[r2SCAN] TaInBi2O7 (Imma, #74): shear modulus = 74 GPa, Young's modulus = 192 GPa